Simulation summary

GGA-PBEsol predicts that NiCu₃Al₄ intermetallic (space group Pmmm) (uniaxial strain ε = +3.6% along [100]) has a unit-cell parameter a of 2.997 Å, a b of 4.098 Å, a c-axis lattice parameter of 8.202 Å, a density ρ of 5.890 g/cm3, a mean NN distance of 2.516 Å and a distance from aluminum to the closest atom in its first coordination shell of 2.486 Å.
GGA-PBEsol gives Zn3In2Si3N8 (space group Pm) a unit-cell parameter a of 5.652 Å, a b of 3.129 Å, a c-axis lattice parameter of 10.47 Å, a density ρ of 5.587 g/cm3, a mean NN distance of 1.843 Å and a cell angle beta (conventional cell) of 92.61 °.
GGA-PBEsol gives the magnesium cadmium telluride MgCdTe₂ (space group I-42d) (uniaxial strain ε = +3% along [001]) a unit-cell parameter a of 6.380 Å, a c-axis lattice parameter of 13.34 Å, a density ρ of 4.795 g/cm3, a mean NN distance of 2.798 Å, a distance from tellurium to the closest atom in its first coordination shell of 2.792 Å and a largest Te–ligand distance in the first coordination shell of 2.818 Å.
r²SCAN gives Hf5ZrN6 (space group P2/m) (+2% biaxial strain in the (001) plane) a unit-cell parameter a of 5.655 Å, a b of 3.260 Å, a c-axis lattice parameter of 7.720 Å, a density ρ of 12.46 g/cm3, a mean NN distance of 2.260 Å and a distance from zirconium to the closest atom in its first coordination shell of 2.327 Å.